Computed values

La8Ge5S (space group I-4, no. 82) / DFT (r2SCAN) / average net Bader charge per La atom: 1.36 e / average net Bader charge per Ge atom: -1.87 e / average net Bader charge per S atom: -1.49 e
MgCo3B2 (space group P6/mmm, no. 191) / DFT (r2SCAN) / average net Bader charge per Mg atom: 1.62 e / average net Bader charge per Co atom: -0.29 e / average net Bader charge per B atom: -0.37 e